DFT (PBEsol) gives BaCoAgIn2 (space group I4mm, No. 107) a formation enthalpy of -0.07 eV/atom. PET-OMat-S (machine-learned potential) gives CrTaSe4 (space group Cmmm) a formation enthalpy of -0.50 eV/atom. MACE-MPA-0 (machine-learned potential) predicts that Ba2ZrTiO6 (space group P4mm, No. 99) has a formation enthalpy of -3.28 eV/atom. DFT (r2SCAN) gives ordered Ga0.5Al0.5N (space group P3m1, No. 156) a formation enthalpy of -1.14 eV/atom. TPSS gives Zr4SSe7 (space group Pm) (remark: doubtful: it includes the strain energy of another functional's geometry) a formation enthalpy of -1.43 eV/atom. DFT (PBEsol) predicts that Ba3Hf2TiO9 (space group P4/mmm, No. 123) has a formation enthalpy of -3.32 eV/atom. DFT (PBEsol) gives La2ScTiO6 (space group Pm, No. 6) a formation enthalpy of -3.38 eV/atom. DFT (PBEsol) gives ordered W0.75Mo0.25O3 (space group Pmm2, No. 25) a formation enthalpy of -2.14 eV/atom. DFT (r2SCAN) gives CSi5 (space group P3m1) (remark: doubtful: it includes the strain energy of another functional's geometry) a formation enthalpy of 0.27 eV/atom. vdW-DF-cx predicts that Pb3C2Ge (space group Cm, No. 8) (remark: doubtful: it includes the strain energy of another functional's geometry) has a formation enthalpy of 1.21 eV/atom. MACE-MPA-0 (machine-learned potential) predicts that Ge4SOSeTe (space group Pm) (remark: doubtful: it includes the strain energy of another functional's geometry) has a formation enthalpy of -0.36 eV/atom. LAK predicts that NiSb (space group P63/mmc, No. 194) (input structure: wurtzite (B4)) (remark: doubtful: it includes the strain energy of another functional's geometry) has a formation enthalpy of 0.13 eV/atom. In the lab, NiSb (γ, P63/mmc) shows a formation enthalpy of -66.2 kJ/mol. SCAN gives ordered W0.5Mo0.5Te2 (space group P-6m2, No. 187) (remark: doubtful: it includes the strain energy of another functional's geometry) a formation enthalpy of -0.13 eV/atom. MACE-MPA-0 (machine-learned potential) gives NbSSe (space group R3m, No. 160) (remark: doubtful: it includes the strain energy of another functional's geometry) a formation enthalpy of -0.94 eV/atom. revPBE predicts that alpha-Si3N4 (remark: doubtful: it includes the strain energy of another functional's geometry) has a formation enthalpy of -0.85 eV/atom. Experiment gives it a formation enthalpy of -850.9 kJ/mol (α). SevenNet-0 (machine-learned potential) gives MgSnO2 (space group P4/nmm) (remark: doubtful: it includes the strain energy of another functional's geometry) a formation enthalpy of -1.79 eV/atom. MACE-MPA-0 (machine-learned potential) predicts that EuSrTi2O6 (space group P4/mmm, No. 123) has a formation enthalpy of -3.29 eV/atom. DFT (PBEsol) gives Co2NiAl4 (space group Cm, No. 8) a formation enthalpy of -0.46 eV/atom. DFT (r2SCAN) predicts that YLuAl4C4 (space group P4/m) has a formation enthalpy of 0.07 eV/atom. rev-vdW-DF2 predicts that InPbS (space group R-3m) has a formation enthalpy of -0.24 eV/atom. DFT (LDA) gives BaTiS3 (space group P4mm, No. 99) (remark: doubtful) a formation enthalpy of -1.83 eV/atom. PBE+U gives Sr2MnTi2O7 (space group P-421m, No. 113) a formation enthalpy of -3.25 eV/atom. DFT (LDA) predicts that Sr3Si2Sb4 (space group C2/c, No. 15) (remark: doubtful: it includes the strain energy of another functional's geometry) has a formation enthalpy of -0.61 eV/atom. DFT (r2SCAN) predicts that Ba2FeVO6 (space group Pmm2, No. 25) (remark: doubtful: it includes the strain energy of another functional's geometry) has a formation enthalpy of -2.64 eV/atom. WC gives L12 PtNi3 (space group Pm-3m, No. 221) a formation enthalpy of -0.06 eV/atom. MACE-MPA-0 (machine-learned potential) gives Rb6GaAlO6 (space group Cm, No. 8) a formation enthalpy of -1.84 eV/atom. DFT (PBEsol) predicts that SrAl2ZrO6 (space group I-42m, No. 121) has a formation enthalpy of -3.12 eV/atom. DFT (r2SCAN) gives In3NSb2 (space group P3m1, No. 156) (remark: doubtful: it includes the strain energy of another functional's geometry) a formation enthalpy of 0.15 eV/atom. DFT (PBE) gives Pt10PbSnSi2 (space group Pmmm, No. 47) (remark: doubtful: it includes the strain energy of another functional's geometry) a formation enthalpy of -0.36 eV/atom. r2SCAN+D3(BJ) gives MgSn5O6 (space group Cm) a formation enthalpy of -1.61 eV/atom. DFT (PBE) gives TaCo2Al (space group P4/mmm) (spins ferromagnetic) (remark: doubtful: it includes the strain energy of another functional's geometry) a formation enthalpy of -0.33 eV/atom. MACE-MPA-0+D3(BJ) (machine-learned potential) gives Cs5SeCl3 (space group P-62m, No. 189) a formation enthalpy of -1.55 eV/atom.